formula	symmetry	case	functional	result
orthorhombic Pt7Ni3B (001)	Cmcm	slab: large	RPBE	ΔE_ads(H2O) at the RPBE level -0.08 eV
Rb3Sc8S12	P2/m	(001) surface	RPBE	ΔE_ads(H2O) at the RPBE level -0.54 eV
rhombohedral ZnSc2SbI (0001)	R-3m	slab: large	RPBE	ΔE_ads(H2O) at the RPBE level -0.03 eV
IrPd12Pt12Cu7	Pm-3m	(111) surface, slab: large	RPBE	ΔE_ads(H2O) at the RPBE level -0.27 eV; ΔE_ads(NH3) at the RPBE level -1.05 eV; H2O adsorption energy minus NH3 adsorption energy using the RPBE functional 0.79 eV